Sr4ZnCdSn4O2S12 (P-4), on the lattice of Sr4ZnCdGe4O2S12 | HSE06 hybrid DFT | elastic constant C33 98.81 GPa | elastic constant C44 17.08 GPa | Poisson's ratio (Hill average) 0.338 | longitudinal speed of sound in a polycrystal 4.541 km/s | transverse speed of sound in a polycrystal 2.244 km/s | elastic Debye temperature 260.6 K
Ti2NiAl3 (R-3m) | DFT (PBEsol) | elastic constant C33 271.6 GPa | elastic constant C44 93.14 GPa | Poisson's ratio (Hill average) 0.214 | longitudinal speed of sound in a polycrystal 7.707 km/s | transverse speed of sound in a polycrystal 4.647 km/s | elastic Debye temperature 626.5 K